First-principles data

MgZn3S4 [Cm], (010) face, thickness t = 3.8 Å; HISS; electron affinity χ 2.7 eV
Sb6SSe3Te5 [Cm], freestanding sheet, 1L; HSE06+D3 (remark: doubtful); electron affinity χ 4.3 eV
TlCdSbCl6 [P312], (11-20) surface, 10.2 Å film; TASK; electron affinity χ 3.1 eV
Cs2RuCl6 [Fm-3m], (110) face, thickness t = 14.3 Å; DFT-HSE06; electron affinity χ 5.4 eV
rutile VO2, (110) face, thickness t = 6.4 Å; DFT-HSE06 (remark: doubtful); electron affinity χ 5.2 eV
Pb2CdTe3 [P-3m1], (11-20) face, thickness t = 11.1 Å; r2SCAN+rVV10; electron affinity χ 4.0 eV
Sr2AsI, (11-20)-oriented film, roughly 9 angstroms thick, using the ordered phase's crystallographic axes, outermost arsenic atoms replaced by antimony; DFT (LDA); electron affinity χ 3.0 eV
Na6OTe2 [P-3m1], (10-10) face, thickness t = 11.8 Å; MS0; electron affinity χ 2.9 eV
Al2O3 [P21/c], (001) face, thickness t = 7.5 Å; DFT-HSE06; electron affinity χ 3.6 eV; vs observed: Al2O3 (phase not stated): electron affinity 1.35 eV
LiCrSe2 [P-3m1], (10-10) face, thickness t = 9.5 Å; MS0; electron affinity χ 4.8 eV
SrYSe2F [P4/nmm], (100) surface, 8.1 Å film; HSE03; electron affinity χ 3.5 eV
chalcopyrite ZnSnN2, (110) face, thickness t = 6.7 Å; DFT-r2SCAN; electron affinity χ 4.8 eV